First-principles data

HSE06 (relaxed in HSE06) run on interstitial H in non-crystalline In-Ga oxide of metal ratio In:Ga = 1:5, 180-atom sample no. 3 (remark: a learned potential made the glass; the activation energy is too high, to judge by measurements) finished: Em (long-range, from the deepest site), q = +1 = 1.59 eV
r2SCAN meta-GGA run on interstitial H in amorphous In-Ge oxide (In:Ge = 5:1), 155-atom sample no. 2 (remark: a learned potential made the glass; the activation energy is too high, to judge by measurements on In-Ga-Zn oxides; corrected for the glass's own relaxation) finished: Em (long-range, from the deepest site), q = +1 = 1.42 eV
DD-PBE0 run on interstitial H in non-crystalline In-W oxide of metal ratio In:W = 14:1, 156-atom sample no. 2 (remark: a learned potential made the glass; the activation energy is too high, to judge by measurements on In-Ga-Zn oxides) finished: Em (long-range, from the deepest site), q = +1 = 1.06 eV
DD-PBE0 run on interstitial H in amorphous In-Sn-Zn oxide (In:Sn:Zn = 4:1:1), 150-atom sample no. 2 (remark: a learned potential made the glass; the activation energy is too high, to judge by measurements on In-Ga-Zn oxides) finished: Em (long-range, from the deepest site), q = +1 = 1.18 eV
HSE06 (relaxed in HSE06) run on interstitial H in non-crystalline In-Zn oxide of metal ratio In:Zn = 1:2, 156-atom sample no. 7 (remark: a learned potential made the glass; the activation energy is too high, to judge by measurements; corrected for the glass's own relaxation) finished: Em (long-range, from the deepest site), q = +1 = 1.00 eV
HSE06 hybrid DFT run on a-In-Ga-Zn-O (In:Ga:Zn = 1:2:1) containing an H_i defect, 171-atom sample no. 6 (remark: a learned potential made the glass; the activation energy is too high, to judge by measurements) finished: Em (long-range, from the deepest site), q = +1 = 0.94 eV
r2SCAN meta-GGA run on a-In-Ga-Zn-O (In:Ga:Zn = 5:1:3) containing an H_i defect, 168-atom sample no. 4 (remark: a learned potential made the glass; the activation energy is too high, to judge by measurements) finished: Em (long-range, from the deepest site), q = +1 = 1.18 eV
HISS run on interstitial H in amorphous In-Sn oxide (In:Sn = 5:1), 155-atom sample no. 5 (remark: a learned potential made the glass; the activation energy is too high, to judge by measurements on In-Ga-Zn oxides) finished: Em (long-range, from the deepest site), q = +1 = 1.57 eV
HSE06 hybrid DFT run on interstitial H in amorphous In-Ga-Mg oxide (In:Ga:Mg = 1:1:1), 154-atom sample no. 3 (remark: a learned potential made the glass; the activation energy is too high, to judge by measurements on In-Ga-Zn oxides) finished: Em (long-range, from the deepest site), q = +1 = 1.52 eV